formula, symmetry, case, theory, remark, result
anhydrite (calcium sulfate), -, -, "r²SCAN+U, scaled to measurement", -, energy of Mn²⁺'s emission from r2SCAN+U 2.56 eV
Zn3Pt2La3, Cmcm, -, r2SCAN, -, net magnetic moment 0.00 μB/atom
Ca2Bi2Se5, P-3m1, -, HSE06, -, calculated least direct gap 1.44 eV; calculated band gap with spin-orbit coupling 0.70 eV
Sn7CrBa24O40, I-4, -, r2SCAN, -, bulk modulus 45 GPa
Al3Ac, P63/mmc, -, r2SCAN, -, net magnetic moment 0.00 μB/atom
BeGeAs2, I-42d, -, r2SCAN, -, density 4.85 g/cm³; energy above competing phases -65 meV/atom; cohesive energy 3.59 eV/atom
FeSb3C8N8H20F24, P1, -, r²SCAN+rVV10, -, formation energy -1.22 eV/atom
NiTeO3, Pnma, -, r²SCAN+U, -, net magnetic moment 0.00 μB/atom
PrNaSe2, R-3m, interstitial iron, r²SCAN+rVV10, may include the filling of a band, binding energy of one added Fe atom -2.77 eV
Ga2PdTb, Cmcm, (110) facet, "RPA, on RPBE's structures", -, adsorption energy of CO in the RPA -0.83 eV
AlCu2Sc, Fm-3m, -, r2SCAN, -, shear modulus 57 GPa; Young's modulus 148 GPa
CuPN2, I-42d, -, r²SCANh, -, volume 9.5 Å³/atom
Sc2RuZn3, R-3m, -, RPBE, -, adsorption energy of N by RPBE -1.49 eV
SnNiCu2O4, C2/m, -, r2SCAN, -, density 6.32 g/cm³; energy above competing phases 19 meV/atom; cohesive energy 4.55 eV/atom
Mg3Na2I8, R-3m, -, r²SCAN+rVV10, -, density 4.07 g/cm³; energy above competing phases 38 meV/atom; cohesive energy 2.75 eV/atom
Ba15SrCu16O24, Cm, -, r²SCANh, -, volume 20.9 Å³/atom